rhombohedral Mg2FeTaO6 (R3), chlorine incorporated on the oxygen sublattice (site 1 of 2), 2.38% Cl-doped
functional: r²SCAN+rVV10
remark: not the ground state
net spin moment of the cell: 34 μB
largest spin moment on one atom: 3.977 μB

hexagonal TiNb2N3 (P-6m2), carbon incorporated on the nitrogen sublattice (next to 6 Nb), substituted fraction x = 1/12
functional: PET-OMat-S (machine-learned potential)
substitution energy: 1.70 eV

tetragonal PH4I (P4/nmm), freestanding sheet, 3L
functional: DFT-LDA
electron affinity: 3.72 eV

monoclinic KLiZnO2 (110) (C2/m), slab thickness = 9.4 Å
functional: HISS
calculated smallest direct gap: 3.725 eV

MgZn3Se2Te2 (P3m1), Fe substituting for Zn (next to 1 Se and 3 Te), 1 in 12
functional: DFT (PBEsol)
net spin moment of the cell: 4 μB
largest spin moment on one atom: 3.139 μB

triclinic Fe4Co6NiPd5 (P-1)
functional: MACE-MPA-0 (machine-learned potential)
shear modulus (Hill average): 64.60 GPa
Young's modulus (Hill average): 172.0 GPa
highest zone-centre vibration of the computed cell: 251.2 cm⁻¹
Poisson's ratio (Hill average): 0.331
longitudinal speed of sound in a polycrystal: 5.220 km/s
transverse speed of sound in a polycrystal: 2.623 km/s

tetragonal IrPt8 (001) (I4/mmm), slab thickness = 3.9 Å
functional: DFT-LDA
density of states within about 0.2 eV of the Fermi level: 1.504 states/eV per atom

trigonal Mn2Rh3Sb (11-20) (P-3m1), slab thickness = 8.7 Å
functional: HSEsol
density of states within about 0.2 eV of the Fermi level: 0.314 states/eV per atom
spin polarisation near the Fermi level: -5.60 %
largest spin moment on one atom: 4.423 μB

tetragonal Si2C (I-4m2), neutral silicon-site vacancy (next to 2 C), 54-atom simulation cell
functional: r²SCAN+rVV10
density of states within about 0.4 eV of the Fermi level: 0.105 states/eV per atom

trigonal Sr3HfRu2O9 (P-3m1)
functional: DFT (PBEsol)
formation energy: -2.38 eV/atom

D019 Ti3Sn
functional: rev-vdW-DF2
remark: doubtful: it includes the strain energy of another functional's geometry
formation energy: -0.32 eV/atom

cubic ScRh3C (Pm-3m), titanium incorporated on the scandium sublattice, substituted fraction x = 1/8
functional: r²SCAN+D3(BJ)-ATM
remark: doubtful
substitution energy: 1.46 eV

tetragonal CsCdBrCl2 (P4/mmm)
functional: DFT (PBEsol)
hole mass (harmonic mean over directions): 0.490 m_e

hexagonal TiS (P6_3/mmc), tin incorporated on the titanium sublattice, substituted fraction x = 1/18
functional: hybrid DFT (HSE06)
substitution energy: 5.42 eV

tetragonal CaVF4 (I4_1md), bromine incorporated on the fluorine sublattice (next to 1 Ca and 2 V), substituted fraction x = 1/16
functional: RS-DDH
calculated widest gap near the Fermi level: 5.401 eV
calculated gap between filled and empty levels: 5.401 eV
net spin moment of the cell: 12 μB
largest spin moment on one atom: 2.488 μB

Ti2WSi2 (P4/mbm), (100) surface, 9.7 Å film
functional: HISS+SOC
remark: doubtful: it includes the strain energy of another functional's geometry
surface energy: 3.06 J/m2

BaPtAl2 (Cmcm)
functional: PET-OMAD-S (machine-learned potential)
volume: 23.8 Å³/atom

hexagonal Rh5Pt (P-62m)
functional: DFT (PBEsol)
density of states within about 0.4 eV of the Fermi level: 1.700 states/eV per atom

rock-salt RaO
functional: PET-MAD-S 1.6 (machine-learned potential)
volume: 23.3 Å³/atom

cubic Fe8Co4SiGe3 (P-43m)
functional: hybrid DFT (HSE06)
remark: doubtful: it includes the strain energy of another functional's geometry
energy of mixing from Fe2CoGe and Fe2CoSi in the F-43m structure: -6.458 meV/atom

orthorhombic BaSn2O3 (001) (Imma), slab thickness = 15.4 Å
functional: HSE12
calculated band gap: 1.84 eV

tetragonal TaAu2Cu (P4/mmm), neutral gold-on-tantalum antisite defect, 32-atom simulation cell
functional: DFT (r2SCAN)
density of states within about 0.4 eV of the Fermi level: 0.519 states/eV per atom

monoclinic CaGa4O7 (C2/c), tungsten incorporated on the calcium sublattice, substituted fraction x = 1/4
functional: hybrid DFT (HSE06)
remark: doubtful: the moment doesn't fit the electron count, so bands are partly filled on this k-mesh
calculated widest gap near the Fermi level: 2.695 eV
calculated gap between filled and empty levels: 0.000 eV
net spin moment of the cell: 3.25 μB
largest spin moment on one atom: 1.693 μB

orthorhombic BaCaCdAsBi (Cmc2_1)
functional: DFT (r2SCAN)
formation energy: -1.04 eV/atom

monoclinic HfZrIr6Ge8 (Cm)
functional: DFT (r2SCAN)
formation energy: -0.41 eV/atom

tetragonal AgCd2GaSe4 (I-42m)
functional: DFT (PBEsol)
bulk modulus: 56 GPa

SrLa2ZrO6 (R3)
functional: SevenNet-l3i5 (machine-learned potential)
bulk modulus: 101 GPa

Y4CuIn (P21/m), (110) surface, 8.3 Å film
functional: DFT (PBEsol)
remark: doubtful: the cells may differ in a second way, such as a distortion that only some of them made, so their differences needn't come from the stated change
surface energy: 1.15 J/m2

tetragonal BaIrPdIn2 (P4/nmm)
functional: hybrid DFT (HSE06)
density of states within about 0.2 eV of the Fermi level: 0.451 states/eV per atom

W3Mo (I4/mmm), (100) surface, 11.1 Å film
functional: HSE12s
work function: 4.79 eV

cubic Laves phase CePt2
functional: DFT (PBEsol)
lattice constant a: 7.654 Å
measured: a = 7.71 Å (Cu2Mg type (C15))

orthorhombic BaHfSe3 (001) (Cmcm), slab thickness = 10.4 Å
functional: HISS+SOC
ionization potential: 5.43 eV